Simulation summary

When thermal ALD of iridium from cyclopentadienylbis(ethylene)iridium(I) and H2O on Ir(211) (doses: 10 Pa for 2 s then 100 Pa for 10 s, with 5 s purges) is calculated with a mean-field microkinetic model on r2SCAN+rVV10//rev-vdW-DF2 (worse than guessing on published processes) (remark: this model missed its lab check; every site acts as a step edge in the model; the precursor already loosens a ligand as it lands; the model has no sink for the precursor's carbon, so any that stays limits growth; no growth of Ir, with solid C favoured; that may be false, as this functional puts deposition too far uphill; not yet steady), the net growth per cycle (GPC) of Ir at 100 °C is 0.00 atoms/nm².